Cleavage through a sheet of Si on Co sites in the (0001) plane of Co (P63/mmc) (4.78 Si per nm² or 1 per 4 primitive cells of the plane, neutral cell, cut between atomic planes 1.98 Å apart, with Si in the crystal before cleaving) was studied in PBEsol, where its Si Bader charge equals 0.37 e, its d_min(Si-Co) equals 2.447 Å, its Si site moment, m(Si) equals 0.06 Bohr magnetons and its length increase ΔL perpendicular to the sheet equals 0.00 Å.

Within HSE06 ΔSCF on r2SCAN geometries, the Oᵢ-Ti_Hf complex in monoclinic hafnium(IV) oxide (P2₁/c, monoclinic) (charge +2, atom: Ti with 8 O at 1.92 to 2.24 Å, part of the defect) (remark: such values missed their lab check, which had only other elements) is found to have a Ti 2p XPS chemical shift vs. Ti on the Hf site (q = 0) of 0.71 eV.

MoNF* on the Mo/N-terminated β-Mo₂N(001) surface was studied in r2SCAN+rVV10//rev-vdW-DF2 (remark: the same calculation in rev-vdW-DF2 missed its lab check), where its formation energy referenced to solid Mo and gas-phase HF, NH₃ and H₂ equals -0.85 eV.

Within scalar-relativistic Hartree-Fock, the magnesium–silver neutral-atom pair in isolation (lowest electronic state found, relative to the separate atoms) (remark: not checked against measurements) is found to have an E_int at R = 0.2 Å of 10236.4 eV, an E_int at R = 0.25 Å of 6283.8 eV, an E_int at R = 0.3 Å of 4132.4 eV, an E_int at R = 0.35 Å of 2880.9 eV, an E_int at R = 0.4 Å of 2065.2 eV and an E_int at R = 0.45 Å of 1487.9 eV.

The reaction Y* + 3 F* + HI(g) → Y vacancy + YF2I(g) + HF(g) at a top Y atom (originally bonded to 8 F) on YF₃(010) (1.66 nm² cell) was studied in HSE06-D3(BJ)//r2SCAN+rVV10 (remark: r2SCAN+rVV10 missed its lab check on which materials etch), where its total reaction energy per atom removed equals 5.89 eV.

gaseous Ir(OMe)2 (name: dimethoxoiridium) was studied in ωB97M-V//ωB97X-D3(BJ) (remark: a ground state's spin is unsure), where its cation energy change on optimisation from the neutral molecule's geometry equals -0.75 eV and its ΔE for anion relaxation from the neutral equilibrium structure equals -0.51 eV.

Within r2SCAN+rVV10, AsH3 adsorbed on Si(100)-(2×1), with one H on each dimer atom (coverage 0.85 per nm², intact) (remark: not checked against measurements) is found to have an adsorbate binding energy E_b (more negative = stronger binding) of -0.18 eV.

Within r2SCAN, Ga-doped layered hexagonal Al₀.₆₇Sc₀.₃₃N (8.33% of cation sites, layers held flat) (clamped to the wurtzite phase's (0001) plane at +2% biaxial strain, one quasi-random Al28Sc16Ga4N48 cell) (remark: not checked against measurements) is found to have an energy above the wurtzite film of 141.0 meV per formula unit.

An In atom (bonded to 5 O at 2.09 to 2.15 Å) in amorphous In-Ga mixed oxide with a molar In-to-Ga ratio of 1:5 (defect-free, quenched sample 1) was studied in LAK on r2SCAN geometries (remark: such values missed their lab check, which had only other elements; a learned potential made the glass), where its ¹¹⁵In nuclear quadrupole coupling constant (C_Q) equals 124 MHz.

Mn_Ga in InGaZnO₄ (indium gallium zinc oxide) (P2/m, monoclinic) (with its cations ordered, net spin 3 μB at charge +1 and 4 μB at charge 0) was studied in r2SCAN, where its generalised configuration coordinate offset ΔQ between the +1 and 0 charge states equals 2.90 amu^½ Å and its ΔR_max between charge states +1 and 0 equals 0.27 Å.

An unsupported Ø 1.22 nm nanowire with [111] axial orientation, made of Ir (iridium) (Fm3̄m, cubic) (55 atoms per repeat, 300 K, current along the wire, by projection on atomic spheres) was studied in r2SCAN, where its proportion of the total ballistic conductance G_bal on atoms with reduced coordination equals 74.0 %.

The reaction Si-H* + aniline → Si-NHPh* + H2 on α-cristobalite SiO₂(101) with a surface Si-H density of 4.9 nm⁻² (1.63 nm² cell, gas at 10 Pa) was studied in transition-state theory on optB88-vdW//r2SCAN+rVV10 (remark: r2SCAN+rVV10 missed its lab check on sticking probabilities), where its log10 of the site-normalised net rate (s⁻¹) at 150 °C, parallel reactions not considered equals -16.3, its log10 of the site-normalised net rate (s⁻¹) at 250 °C, parallel reactions not considered equals -13.3, its log10 of the site-normalised net rate (s⁻¹) at 350 °C, parallel reactions not considered equals -11.2 and its log10 of the site-normalised net rate (s⁻¹) at 450 °C, parallel reactions not considered equals -9.7.

gas-phase negative ion formation via e⁻ + HfH₂Cl₂ → HfHCl₂ + H⁻ was studied in PBE0-D3(BJ)//ωB97X-D3(BJ) (remark: not checked against measurements), where its thermodynamic energy threshold E_thr at 0 K equals 2.59 eV.

a single interstitial Co atom in a-HfSiO₄ (charge +1, Fermi level at mid-gap, mean over cells' lowest sites) was studied in DD-PBE0 on r2SCAN geometries (remark: not checked against measurements; a learned potential made the glass), where its E_sol (ref. free Co atom) equals -3.03 eV.

Within harmonic transition-state theory on r2SCAN+rVV10//rev-vdW-DF2, the reaction Ru(C6H6)(chd)* → Ru(cyclo[CH2CHCHCHCHCH])(C6H6)* + H* on Ru(0001) precovered with 7.5 O per nm² (1.59 nm² cell, chd: 1,3-cyclohexadiene) (remark: the same calculation in rev-vdW-DF2 missed its lab check on clean surfaces' barriers; any barrier to entering the layer is left out; may be too fast, as any rise to the separated fragments isn't counted) is found to have a log10 of the unblocked reaction probability per gas-surface encounter at 300 °C (no blocking by the layer) of -0.7.

the process MnCl(CO)(g) + e⁻ → Mn(CO)(g) + Cl⁺(g) + 2e⁻ was studied in ωB97M-V//ωB97X-D3(BJ) (remark: not checked against measurements; a ligand is only loosely held, with no true bond), where its thermodynamic energy threshold E_thr at 0 K equals 16.91 eV.

O vacancy near the amorphous HfO₂/amorphous SiO₂ interface (2.7 Å into the amorphous HfO2 from interface 1, total charge +2, reaction: H in the O vacancy + H on a nearby anion → the vacancy + H2) was studied in HSE06 (remark: one path at one site in one model; not checked against measurements), where its E_a (forward) equals 1.26 eV, its reverse reaction barrier equals 0.24 eV and its energy change of the reaction (products minus reactants) equals 1.02 eV.

the gas-phase dissociative ionization e⁻ + Al(nBu)Cl2 → AlCl2 + nBu⁺ (rearranged) + 2 e⁻ was studied in PBE0-D3(BJ)//ωB97X-D3(BJ) (remark: not checked against measurements), where its thermodynamic energy threshold E_thr at 0 K equals 10.33 eV.

Within optB88-vdW//rev-vdW-DF2, CCCCC* on Si-terminated PtSi(011) (setting with b < a < c) (remark: the same calculation in rev-vdW-DF2 missed its lab check) is found to have a reaction energy of formation from gaseous CH₄ and gaseous H₂ of 10.11 eV.

adsorption structure of B₂H₆ on unterminated cubic TaN(100), distorted (coverage 0.65 per nm², intact) was studied in r2SCAN+rVV10 (remark: the thin slab distorts; the surface is metastable, as it has a lower form; at best metastable, as a reacted form is lower in r2SCAN+rVV10), where its shortest bond from adsorbate H to surface Ta equals 2.15 Å and its largest B-H bond length change upon adsorption equals 0.026 Å.

Within r2SCAN+rVV10, a free-standing (100)-cut membrane of rutile-structured TiO₂ (P42/mnm) comprising 6 cationic layers (2×2 cell, with 3 H2O taken up on each face per 54 Å² cell) (remark: not checked against measurements) is found to have a magnitude of the in-plane relative cation–anion displacement in the middle of the slab of 0.075 Å and an absolute out-of-plane polar displacement of the cations with respect to the anions at mid-film of 0.000 Å.

A C atom (bonded to 3 H and N; one of 2 alike) of gaseous N,N-dimethylpropylamine (NMe2Pr) (isolated molecule) was studied in HSE06 ΔSCF on r2SCAN+rVV10 geometries, where its C 1s binding energy (referenced to the vacuum level, calibrated to one measured line) equals 291.15 eV and its C 1s core-level shift with respect to C bound to 4 H atoms in gaseous CH₄ equals 0.31 eV.

SiH₃CH₃* → CH₃* + SiH₃* over the Si-terminated (011) facet of RhSi (MnP-type structure, b < a < c) was studied in optB88-vdW//rev-vdW-DF2 (remark: not checked against measurements), where its Δ_rE for separately adsorbed species equals -1.02 eV.

SiBr₂Cl* dissociation to SiBr₂* + Cl* over the hexagonal MoSi₂(101̄1) surface with Si termination was studied in r2SCAN+rVV10//rev-vdW-DF2 (remark: the same calculation in rev-vdW-DF2 missed its lab check; the surface itself rearranges), where its E_TS − E_IS, with the adsorbed reactant as initial state equals 0.40 eV.